Simulation summary

Q: What does rVV10 give for HfW3Se5Te3 (P3m1)?
A: The C33 is 47.25 GPa, the C44 is 13.30 GPa and the Poisson's ratio (Voigt–Reuss–Hill average) is 0.255.

Q: What does PET-OMat-S (machine-learned potential) give for hexagonal MnFe3 intermetallic (P63/mmc, No. 194)?
A: The formation energy per atom is 0.02 eV/atom.

Task: estimate the PBEsol+SOC result for tetragonal UFe2Ge2 (uranium iron germanide) (I4/mmm, No. 139).
Answer: net magnetic moment μ 0.15 μ_B/atom

Q: What does rVV10 give for tetragonal NbCoSe2 (niobium cobalt selenide) (P-4m2, No. 115) (+2.4% biaxial strain in the (001) plane)?
A: The volume is 22.2 A^3/atom.

Task: estimate the HSE06 result for rhombohedral Ge3SbO4F3 (R3, No. 146) (remark: doubtful: it includes the strain energy of another functional's geometry).
Answer: formation energy per atom -1.51 eV/atom

Q: What does r2SCAN+rVV10 give for triclinic Ca2CrP3 (calcium chromium phosphide) (P-1, No. 2) (-1% biaxial strain in the (001) plane)?
A: The density of states within about 0.4 eV of the Fermi energy is 0.390 states/eV per atom, the E(ε) − E(0) is 1.080 meV/atom and the average of the two in-plane principal stresses (tension taken as positive) is -0.880 GPa.

Q: What does r2SCAN give for Rh21CoPt2 (Immm)?
A: The net magnetic moment μ is 0.18 μ_B/atom.

Task: estimate the PBEsol result for SrZrTeO6 (P312).
Answer: polycrystalline shear wave velocity 2.892 km/s and Debye temperature ΘD from the average sound velocity 391.8 K

Q: What does PBEsol give for tetragonal ZrMnPt2 intermetallic (P4/mmm, No. 123)?
A: The volume is 15.5 A^3/atom.

Q: What does PBEsol give for cubic Cd3PbSe4 (cadmium lead selenide) (Pm-3m, No. 221) (remark: without LO-TO splitting)?
A: The highest optical phonon frequency at Γ is 151 1/cm.

Q: What does HSE06 give for rhombohedral SrBi2SnO6 (strontium bismuth tin oxide) (R3, No. 146) (remark: doubtful: the cells may differ in a second way, such as a distortion that only some of them made, so their differences needn't come from the stated change)?
A: The calculated energy band gap is 4.17 eV.

Task: estimate the r2SCAN result for HfTiSi (P4/nmm).
Answer: density of states within about 0.2 eV of the Fermi energy 0.747 states/eV per atom

Task: estimate the PET-MAD-S 1.6 (machine-learned potential) result for monoclinic InSbF6 (C2/m, No. 12) (remark: without LO-TO splitting).
Answer: highest optical phonon frequency at Γ 549 1/cm

Q: What does HSEsol give for tetragonal Ta5VCr2 intermetallic (I4/mmm, No. 139)?
A: The density of states within about 0.2 eV of the Fermi energy is 0.880 states/eV per atom.

Q: What does r2SCAN+D3(BJ) give for triclinic C6H12AgN2O8 (P-1, No. 2) (-1.2% biaxial strain in the (001) plane)?
A: The density of states within about 0.4 eV of the Fermi energy is 0.097 states/eV per atom, the E(ε) − E(0) is 0.242 meV/atom and the average of the two in-plane principal stresses (tension taken as positive) is -0.377 GPa.

Task: estimate the HSE06 result for rhombohedral Na2CuSnCl6 (sodium copper tin chloride) (R3, No. 146).
Answer: calculated energy band gap 0.00 eV

Q: What does rev-vdW-DF2 give for LaClAt2 (R3m)?
A: The min. optical phonon freq. at Γ (imag. as negative) is 48.56 1/cm.

Task: estimate the rVV10 result for triclinic C10H8Br2F2Sb2Ni (P-1, No. 2).
Answer: density of states within about 0.4 eV of the Fermi energy 0.166 states/eV per atom, spin polarisation in the vicinity of the Fermi level -6.98 % and maximum local spin moment 0.409 μB

Q: What does r2SCAN give for tetragonal Sc5RhNi4 intermetallic (P4/mmm, No. 123)?
A: The formation energy per atom is -0.60 eV/atom.

Task: estimate the r2SCAN+rVV10 result for orthorhombic Fe2Pd3Ni3 intermetallic (Pmmm, No. 47) (-2% biaxial strain in the (001) plane).
Answer: net magnetic moment μ 1.24 μ_B/atom

Task: estimate the PBEsol result for orthorhombic GaInBi2 intermetallic (Ama2, No. 40).
Answer: volume 34.6 A^3/atom

Task: estimate the MS0 result for tetragonal Hf2Ir2Zn intermetallic (P4/mbm, No. 127) (remark: doubtful: it includes the strain energy of another functional's geometry).
Answer: formation energy per atom -0.64 eV/atom

Q: What does vdW-DF-cx give for rhombohedral Sc4PtNi2Sn intermetallic (R-3m, No. 166)?
A: The density of states within about 0.2 eV of the Fermi energy is 0.718 states/eV per atom.

Task: estimate the rVV10 result for monoclinic CO2 (C2/c, No. 15) (at 3 GPa).
Answer: hole effective mass (harmonic mean over directions) 2.602 m_0

Task: estimate the TPSSh result for monoclinic In2Si2O7 (P21/m, No. 11) (+1.5% uniaxial strain along [100]).
Answer: calculated energy band gap 3.49 eV

Q: What does PBEsol give for Cd2MgS2Se (Imm2)?
A: The hole effective mass (harmonic mean over directions) is 0.385 m_0.

Task: estimate the HSE06 result for tetragonal Gd3S2F4 (I4/mmm, No. 139) (-3% uniaxial strain along [001]).
Answer: calculated energy band gap 0.00 eV

Q: What does PBEsol give for monoclinic SiGe (Cm, No. 8)?
A: The calculated energy band gap is 0.22 eV.
Experiment gives Si0.5Ge0.5 (alloy, amorphous) an optical gap of 1.43 eV (film, hydrogenated a-Si,Ge:H, about 50 at.% Ge, magnetron sputtered, Tauc plot).

Task: estimate the HLE17 result for Ag3SO4F (P-43m).
Answer: average electron effective mass 0.51 m_0

Q: What does HISS give for tetragonal FeCo3Pt2Ni2 intermetallic (P-4m2, No. 115) (at 4 GPa)?
A: The density of states within about 0.2 eV of the Fermi energy is 0.233 states/eV per atom, the spin polarisation in the vicinity of the Fermi level is -26.88 % and the maximum local spin moment is 3.518 μB.

Q: What does rSCAN give for TiMn2Cd (P4/mmm) (remark: doubtful)?
A: The net magnetic moment μ is 1.01 μ_B/atom.

Q: What does HSE06 give for monoclinic Ca2MnSbO6 (C2/m, No. 12) (+3.6% shear strain between [001] and [010]) (remark: not the ground state)?
A: The mean nearest-neighbor separation is 1.993 Å, the minimum distance from Sb to its nearest neighbors is 1.941 Å and the largest Sb–ligand distance in the first coordination shell is 2.011 Å.